DFT results

TiN(111) with a complete O monolayer at the would-be N positions and 1/3 ML of H bound to O, C atom (in C4H12N, which has no bond to the surface; bonded to 3 H and C) of reacted BuNH2 (turned into C4H12N (with H from the slab, with no bond to the surface)), coverage 1.08 per nm² by RPBE ΔSCF on r²SCAN+rVV10 geometries (remark: its lab check passed, but had no case like this; an idealized termination; other products may be lower; the hole is probably overscreened in this small cell; a charge-transfer final state, so the main line may lie higher) => BE(C 1s) relative to the Fermi edge with single-line experimental calibration 286.13 eV
amorphous phase of InGaZnO$_4$ (3 K/ps quench), O atom (of a hydroxyl; neighbours Zn at 1.94 Å (which has 5 O), In at 2.41 Å (5 O); H at 0.971 Å; 0.97 Å from the defect) at interstitial H (charge -1; as a hydroxyl; nearest metals Zn at 2.3 Å, Ga at 2.3 Å, In at 2.5 Å, Ga at 2.8 Å and In at 2.8 Å) by LAK on r²SCAN geometries (remark: such values missed their lab check; a learned potential made the glass; it may ionize in a larger cell; metals trap two of the electrons, and in HSE06 such forms are almost never as stable as charge +1) => electric quadrupole coupling constant C_Q of the O-17 nucleus 5.62 MHz, electric-field-gradient (EFG) asymmetry η 0.89
amorphous ternary oxide containing indium and zinc in a mole ratio of 1 to 3, O atom (bonded to 1 In and 3 Zn; 2.67 Å from the defect) at an O vacancy holding one H (charge +1; as H on metal; the missing O was bonded to 2 In and 2 Zn; nearest metals Zn at 1.8 Å, Zn at 2.3 Å, In at 2.5 Å, In at 2.6 Å and Zn at 2.8 Å) by LAK on r²SCAN geometries (remark: such values missed their lab check; a learned potential made the glass; the sign means little, as η is near 1) => electric quadrupole coupling constant C_Q of the O-17 nucleus -2.04 MHz
gas-phase dissociation InH3(NMe3)⁻ (in loosely held pieces) → InH3⁻ + NMe3 by ωB97M-V//ωB97X-D3(BJ) (remark: not checked against measurements; the ion is at best metastable; a dipole-bound anion wouldn't show in this basis) => D(0 K) 0.16 eV
bare anatase TiO$_2$(101) slab, etch step ClF3(g) → ClF2 (on 1 O) + F (on 1 Ti) (ClF3 breaking its Cl-F bond), 1.16 nm² cell by r²SCAN+rVV10 => ZPE correction to E$_{ads}$ (before reaction) 0.02 eV, vibrational zero-point correction to the product energy with respect to the infinitely separated reactants 0.01 eV
CNi$_3$ (R$\bar{3}$c) by r²SCAN+rVV10//rev-vdW-DF2 (remark: not checked against measurements) => E$_f$ 0.07 eV per atom [measured: CNi3 (hexagonal, R-3c): formation enthalpy = 36 kJ/mol (298 K)]
Al-rich (1 0 0) antiphase boundary with displacement vector 1/2[1 $\bar{1}$ 1] in CsCl-type RhAl by DFT (PBEsol) (remark: not checked against measurements) => antiphase boundary energy at the chemical potential of elemental Al 0.356 J/m²
Cu2O(100) with 5.6 bridging OH per nm² (a model of copper's native oxide), tricarbonyl(1,3-cyclohexadiene)ruthenium adsorbed, 1.43 nm² cell, gas at 10 Pa by transition-state theory on HSE06-D3(BJ)//r²SCAN+rVV10 (remark: not checked against measurements) => common logarithm of the fraction of sites occupied by the intact molecule at equilibrium at 250 °C, disregarding reactions -6.2
non-crystalline SiO$_2$ with 4.1 surface OH per nm², reaction O-H* + (O)2Si(OEt)2* → (O)3Si(OEt)* + EtOH (later ligand exchange; following O-H* + Si(OEt)4 → O-Si(OEt)3* + EtOH and then O-H* + O-Si(OEt)3* → (O)2Si(OEt)2* + EtOH; the grafted Si is bonded to two O of the surface), 1.45 nm² cell by transition-state theory on RPBE//r²SCAN+rVV10 (remark: r2SCAN+rVV10 missed its lab check on barriers; may be largely strain; one patch of a glass that a learned potential made) => common logarithm of the reaction rate constant over the barrier (s⁻¹) at T = 100 °C -14.9, common logarithm of the reaction rate constant over the barrier (s⁻¹) at T = 200 °C -9.1, common logarithm of the reaction rate constant over the barrier (s⁻¹) at T = 300 °C -5.3, common logarithm of the reaction rate constant over the barrier (s⁻¹) at T = 400 °C -2.7
amorphous 10:1:1 indium-gallium-zinc oxide, In atom (bonded to 5 O at 2.08 to 2.27 Å), defect-free, quenched sample 2 by r2SCAN meta-GGA (remark: such values missed their lab check, which had only other elements; a learned potential made the glass) => ¹¹⁵In quadrupolar coupling constant C_Q 113 MHz, electric-field-gradient (EFG) asymmetry η 0.33
gas-phase dissociative electron attachment e⁻ + iPr-amd → (CH3)2CHNC(CH3)N + iPr⁻, parent molecule: the neutral radical of the N,N'-diisopropylacetamidinato ligand by ωB97M-V//ωB97X-D3(BJ) (remark: not checked against measurements) => thermodynamic threshold energy at 0 K 3.43 eV
bare Mo(110) substrate, ordered monolayer of the carboxylic acid C5H10O2 (R-COOH → RCOO* + ½ H2, R = butyl), 4.77 molecules per nm², 1 per cell by optB88-vdW on rev-vdW-DF2 geometries (remark: not checked against measurements; a carboxylate has bent over, and binds through its carbon too) => energy change per molecule on reaction of the gas with the uncoated surface (negative if energy is released) -2.71 eV
the gas-phase dissociative ionization e⁻ + YH → Y + H⁺ + 2 e⁻ by ωB97M-V//ωB97X-D3(BJ) (remark: not checked against measurements; an atom's spin-orbit lowering may be too small) => thermodynamic threshold energy at 0 K 16.25 eV
amorphous ternary oxide containing indium and gallium in a mole ratio of 1 to 1, H on metal at an O vacancy holding two H (charge +2) by r2SCAN meta-GGA (remark: such values missed their lab check, which had only other elements; a learned potential made the glass; some sites aren't minima in HSE06) => unsigned quadrupolar coupling C_Q of the ²H nucleus, average of 4 sites 0.075 MHz, ²H C_Q magnitude (min. of 4 sites) 0.060 MHz, largest ²H NMR quadrupolar coupling magnitude C_Q in a set of 4 sites 0.082 MHz, spread (1 s.d.) in the absolute value of the nuclear quadrupole coupling constant C_Q of ²H among 4 sites 0.010 MHz
amorphous 1:4:1 indium-gallium-zinc oxide, O atom (bonded to 1 In, 1 Ga and 1 Zn; 3.60 Å from the defect) at an O vacancy holding two H (charge +2; as one H on metal and a hydroxyl; the missing O was bonded to 1 In and 2 Ga; nearest metals Ga at 1.6 Å, Ga at 2.0 Å, In at 2.6 Å, Ga at 3.2 Å and Ga at 3.3 Å) by HSE06 on r²SCAN geometries (remark: such values missed their lab check; a learned potential made the glass) => electric quadrupole coupling constant C_Q of the O-17 nucleus 5.20 MHz
the reaction WF* + H* → W* + HF* on W(110) by rev-vdW-DF2 (remark: this method puts whole depositions too far uphill) => reaction energy E$_{rxn}$, non-interacting separate adsorbates 2.24 eV
amorphous Si3N4, reaction Si-N + NH3 → Si-NH2 + H-N of one molecule with one Si-N bond, at one 1.65 Å bond picked for a low transition state and for a low product, with the attacked Si bonded to 4 N, and the leaving N to 3 Si at angles of 118° and 132° to the bond by r²SCAN+rVV10 (remark: a learned potential made the glass; the attacked bond doesn't fully break) => ΔE$_{ZPE}$ at the TS (vs. free gas + empty glass) 0.00 eV, ZPE-corrected minus uncorrected reaction energy (both measured from the free gas and the empty glass) 0.16 eV
the reaction Ru(C2H5)Cp(CO)2* → RuCp(CO)2* + C2H5* on Ru(0001) precovered with 7.5 H per nm², 1.59 nm² cell by harmonic transition-state theory on r²SCAN+rVV10//rev-vdW-DF2 (remark: the same calculation in rev-vdW-DF2 missed its lab check on clean surfaces' barriers; may be too fast, as any rise to the separated fragments isn't counted) => log10(k$_1$/s⁻¹), forward step, T = 200 °C 7.7, log10(k$_1$/s⁻¹), forward step, T = 300 °C 8.6, log10(k$_1$/s⁻¹), forward step, T = 400 °C 9.3, log10 of the reactive sticking probability at 300 °C, assuming no blocking by the layer 0.0
gas-phase reaction Ga(MeCp)3 → Ga(MeCp)2 + MeCp by CCSD(T)//PBE0-D3(BJ) (remark: not checked against measurements) => ΔH$_{diss}$(298 K) of the bond 249.1 kJ/mol
SiMe2(NMe2)2 adsorbed on bare Ti(0001), coverage 0.84 per nm², intact by r²SCAN+rVV10 (remark: this method missed its lab check; the slab's magnetism is unchecked; the slab's magnetism is probably much exaggerated; at best metastable, as a reacted form is lower in r2SCAN+rVV10) => E$_{ad}$ (negative values indicate attraction to the surface) -1.28 eV
the second transition state in the aqueous cleavage of the Si-C bond of SiF3-CH3 (a cluster model of a low-k organosilicate) by HF2⁻, 3 further explicit waters, etchant at 1 mol/L, associative path; at this point: Si-F forms and H transfer by B3LYP-D4/C-PCM => length of the Si–C bond to the leaving group 1.880 Å, magnitude of the imaginary frequency ν‡ 221 cm⁻¹, bond-forming Si–F distance 2.225 Å, angle θ between the incipient bond and the bond to the leaving group (LG) 179 °
pseudomorphic Al on Ru(0001) by RPBE (remark: the same calculation in r2SCAN+rVV10 missed its lab check on wetting) => energy cost per film atom of growing monolayer 1 from strain-free bulk metal (negative when wetting is favoured) -0.85 eV, layer 2 addition energy per atom, relative to the equilibrium bulk metal -0.17 eV, layer 3 addition energy per atom, relative to the equilibrium bulk metal 0.15 eV, Δγ = (E$_{ML}$/sub − E$_{sub}$ − N E$_{bulk}$)/A -2.10 J/m², mean adatom binding energy in the first ML, gas-phase atom reference (positive = bound) 4.01 eV, E$_{buried}$ − E$_{overlayer}$ per film atom, for the first monolayer under the top substrate layer 0.06 eV
Si$_2$W(100) slab (I4/mmm), axes: 3.2 × 3.2 × 7.9 Å by r²SCAN+rVV10//rev-vdW-DF2 (remark: not checked against measurements) => surface energy per unit area 3.16 J/m²
Y-doped rocksalt AlN with 25% of the cation sites substituted, stress-free, one quasi-random Al36Y12N48 cell by r2SCAN meta-GGA (remark: the same calculation in HSE06 missed its lab check) => calculated E$_{gap}$ (counting any defect levels) 2.55 eV
GaN (wurtzite), Zn content 8.33% and Hf content 8.33% of cation sites, stress-free, one quasi-random Ga40Zn4Hf4N48 cell by r²SCAN+rVV10 => effective coordination number of gallium 4.0, average length of bonds to Ga 1.948 Å, effective coordination number of zinc 4.0, average length of bonds to Zn 2.033 Å, effective coordination number of hafnium 4.0, average length of bonds to Hf 2.039 Å
layer of NH adsorbed on the (001) face of beta-Mo$_2$N terminated by both molybdenum and nitrogen, 1.08 nm² cell by r²SCAN+rVV10//rev-vdW-DF2 (remark: not checked against measurements) => average formation energy per adsorbed species at 0.9 per square nanometre, relative to NH$_3$ and H$_2$ in the gas phase -0.77 eV, average formation energy per adsorbed species at 3.7 per square nanometre, relative to NH$_3$ and H$_2$ in the gas phase -0.58 eV, average formation energy per adsorbed species at 5.6 per square nanometre, relative to NH$_3$ and H$_2$ in the gas phase -0.32 eV, average formation energy per adsorbed species at 6.5 per square nanometre, relative to NH$_3$ and H$_2$ in the gas phase -0.25 eV, average formation energy per adsorbed species at 16.7 per square nanometre, relative to NH$_3$ and H$_2$ in the gas phase 0.50 eV
Si(100)-(2×1) surface with every surface dimer terminated by one Cl per atom, etch step (*Ge)SiCl3 → *GeCl + SiCl2(g) (SiCl2 leaving; once the site has reacted with 2 Cl2; Ge in place of two of the site's Si neighbours), 1.18 nm² cell by rev-vdW-DF2//r²SCAN+rVV10 (remark: r2SCAN+rVV10 missed its lab check on desorption; includes the strain of a crowded layer) => reaction energy including product desorption 0.94 eV, energy change on desorption of the gaseous product 0.17 eV
La-doped ferroelectric HfO$_2$ (Pca21, 6.25% cation substitution, 1.56% of O sites vacant for charge compensation) with dopants filling adjacent (001) cation planes one after another, stress-free, Hf30La2O63 cell, uniform polarization reversal with oxygen crossing the cation planes, through Pbcm by r²SCAN+rVV10 => mean anion displacement relative to the cations 0.662 Å, Z* of an anion averaged over its travel -2.05 e
gaseous LuH2⁻, singlet, anion of: lutetium dihydride by ωB97X-D3(BJ) => E$_{ZPE}$ 0.181 eV
gaseous SiMe2(NEtMe), name: (ethylmethylamido)dimethylsilicon by CCSD(T)//ωB97X-D3(BJ) (remark: not checked against measurements) => vertical ionization potential 6.31 eV, IE_ad 5.37 eV, vertical electron affinity 0.28 eV, AEA 0.91 eV, negative-ion vertical detachment energy 1.65 eV
interstitially incorporated Ag in amorphous Ru$_{50}$Ta$_{50}$, relaxed from the largest voids, mean over sites by r2SCAN meta-GGA (remark: this method missed its lab check; a learned potential made the glass; some hops end in hardly any well; single hops understate the barrier to diffusion) => migration barrier of the lowest-energy single hop, relative to its starting site 1.36 eV
Cl adatom on Al-terminated Al$_3$Ta(110) by detailed balance with unit sticking on RPBE//rev-vdW-DF2 (remark: the same calculation in rev-vdW-DF2 missed its lab check on binding energies) => desorption rate constant at 200 °C, log10(k/s⁻¹) -23.2, desorption rate constant at 300 °C, log10(k/s⁻¹) -16.7, desorption rate constant at 400 °C, log10(k/s⁻¹) -12.1